Formula & Space group & Theory & Result \\
\hline
monoclinic Y$_2$Au$_2$Al$_3$ & C2/m, #12 & r2SCAN & DOS at the Fermi level (SOC included) 0.30 per eV per atom \\
triclinic C$_{21}$H$_{16}$FN & P$\bar{1}$, #2 & r²SCAN+rVV10 & energy above the convex hull 197 meV atom⁻¹; atomization energy per atom 5.31 eV atom⁻¹; mass density 1.37 g/cm³ \\
orthorhombic NaGaGeTe$_3$ & Cmcm, #63 & r²SCAN+rVV10 & DOS at the Fermi level (SOC included) 0.03 per eV per atom \\
MgMn2AlGe2 & P4mm & r2SCAN & slope of ln(magnetic moment) vs. ln(volume) 0.78; bulk modulus B 71.2 GPa \\
tetragonal CaMg$_{14}$NiO$_{16}$ & P4/mmm, #123 & HSE06 & maximum absolute site-projected moment within Ni spheres 1.70 μB \\
rhombohedral Cs$_3$Dy$_3$PaS$_8$ & R$\bar{3}$m, #166 & r²SCAN+rVV10 & electron band mass 0.61 m_0 \\
tetragonal Sr$_2$IrZn$_3$Sn$_4$ & P$\bar{4}$m2, #115 & r2SCAN & V$_{zz}$(Sr) -1.41 ×10²¹ V/m²; Sr quadrupolar asymmetry parameter η$_Q$ 0.52; magnitude of the Sr quadrupole coupling constant 10.4 MHz; highest ν$_{NQR}$(Sr) 1.69 MHz \\
cubic TiAuAl & F$\bar{4}$3m, #216 & r²SCAN shifted to the HSE06 gap & direct contribution to the absorption coefficient at 589 nm 98 per μm; ideal PCE at 0.5 μm absorber thickness (direct transitions only) 26.6 % \\
orthorhombic La$_3$PtSe$_2$ & Immm, #71 & r²SCAN+rVV10 & calculated SOC-corrected band gap 0.00 eV \\
triclinic C$_{11}$H$_{20}$N$_2$O$_4$ & P$\bar{1}$, #2 & r²SCAN+rVV10 & rate of change of the band gap with pressure 203 meV/GPa; calculated band-gap deformation potential dE_g/d ln V -2.98 eV; calculated direct-gap volume deformation potential a$_V$ -3.27 eV; bulk modulus B 14.7 GPa \\
NbVPt6 & #123 & r2SCAN & average net Bader charge per Nb atom 1.73 e; average net Bader charge per V atom 1.37 e; average net Bader charge per Pt atom -0.52 e \\
rhombohedral Ag$_3$Sc$_3$ZrTe$_8$ & R$\bar{3}$m, #166 & r²SCAN+rVV10 shifted to the HSE06 gap & ordinary refractive index at 589 nm 4.02; n$_c$(589 nm) 3.88 \\
Fe3Sn & I4/mmm & r2SCAN & unscreened Drude plasma energy 6.23 eV; lowest volume plasmon energy E$_p$ 16.91 eV; Q$_{LSP}$ (−ε′/ε″) at 633 nm 0.28; α$_s$ (opaque sample) 38 %; daylight transmittance of a 10 nm film 32 %; hyperbolic window width 0.00 eV \\
Na2MnSb2S6 & C2/m & r2SCAN & formation enthalpy -0.7 eV atom⁻¹ \\
orthorhombic CaNiPtO$_4$ & Imma, #74 & HSE06 & calculated E$_g$^dir 2.69 eV; calculated SOC-corrected band gap 2.69 eV \\
orthorhombic Ga$_4$Al$_5$ & Cmmm, #65 & r2SCAN & D(E$_F$) 0.37 per eV per atom \\
orthorhombic RhPtGe$_2$ & Pmc2$_1$, #26 & r2SCAN & CIE L* 77; CIE 1976 a* coordinate -2; b* -1; C* 2 \\
PrAu2In4 & #62 & r2SCAN & average net Bader charge per Pr atom 1.44 e; average net Bader charge per Au atom -1.24 e; average net Bader charge per In atom 0.26 e \\
monoclinic Zr$_2$CoSn$_2$ & C2/m, #12 & r2SCAN & n(Sn 5p) per atom summed over filled states 3.0; DOS-weighted average of E − E$_F$ over occupied Sn 5p states -3.13 eV \\
orthorhombic CaGe$_3$S$_4$ & Cmcm, #63 & r2SCAN & n(Ge 4s) per atom summed over filled states 1.9; centroid of the occupied Ge 4s PDOS (E$_{VBM}$ = 0) -7.07 eV; n(Ge 4p) per atom summed over filled states 1.9; n(S 3p) per atom summed over filled states 4.7; centroid of the occupied S 3p PDOS (E$_{VBM}$ = 0) -3.55 eV \\
Sr2InGaN & P21/m & r²SCAN+rVV10 & worst-axis ρ$_{0λ}$ 312 ×10⁻¹⁶ Ω m² \\
orthorhombic CuGe$_3$P$_4$ & Pmn2$_1$, #31 & r2SCAN & imaginary part of the interband dielectric function at 0.5 eV 6.7; imaginary part of the interband dielectric function at 0.75 eV 6.6; imaginary part of the interband dielectric function at 1 eV 6.7; imaginary part of the interband dielectric function at 1.25 eV 3.4; imaginary part of the interband dielectric function at 1.5 eV 3.0; imaginary part of the interband dielectric function at 2 eV 8.3 \\
Sr2Pt4Sn3Ge & P-4m2 & r2SCAN & R at λ = 450 nm 47 %; R at λ = 550 nm 63 %; R at λ = 633 nm 66 %; R at λ = 650 nm 67 % \\
Sc6NiAg2 & Amm2 & r2SCAN & volume 21 Å³ per atom \\
orthorhombic YAsSe & Pnma, #62 & r2SCAN & average net Bader charge per Y atom 1.89 e; average net Bader charge per As atom -0.59 e; average net Bader charge per Se atom -1.30 e \\
tetragonal Sc$_5$Ru$_4$Pd & P4/mmm, #123 & r2SCAN & n(Sc 3d) per atom summed over filled states 1.8; DOS-weighted average of E − E$_F$ over occupied Sc 3d states -1.89 eV; n(Ru 4d) per atom summed over filled states 7.6; DOS-weighted average of E − E$_F$ over occupied Ru 4d states -1.71 eV; n(Pd 4d) per atom summed over filled states 9.3; DOS-weighted average of E − E$_F$ over occupied Pd 4d states -3.53 eV \\
monoclinic C$_{13}$H$_9$BrF$_3$N & P2$_1$/m, #11 & r²SCAN+rVV10 & effective mass of holes in the b direction 2.1 m_0; hole mass m$_h$ at 12 degrees from [10$\bar{1}$] 4.8 m_0; hole mass m$_h$ at 7 degrees from [101] 32 m_0 \\
orthorhombic RbAuPaTe$_3$ & Cmcm, #63 & r²SCAN+rVV10 & electron m* (∥ a) 2.7 m_0; electron effective mass along b 17 m_0; electron mass parallel to the c-axis 29 m_0 \\
orthorhombic NbPdPt & Imm2, #44 & r2SCAN & imaginary part of the interband dielectric function at 3 eV 23; imaginary part of the interband dielectric function at 5 eV 9.8 \\
rhombohedral RbLiPb$_2$Br$_6$ & R3, #146 & r²SCAN+rVV10 & electron band mass 0.80 m_0 \\
tetragonal Ca$_2$Sc$_2$Sn$_2$O & I4/mmm, #139 & r2SCAN & worst-axis ρ$_{0λ}$ 175 ×10⁻¹⁶ Ω m² \\
tetragonal NH$_4$Te$_2$ & I$\bar{4}$2m, #121 & r²SCAN+rVV10 & n(Te 5p) per atom summed over filled states 4.3; DOS-weighted average of E − E$_F$ over occupied Te 5p states -2.57 eV \\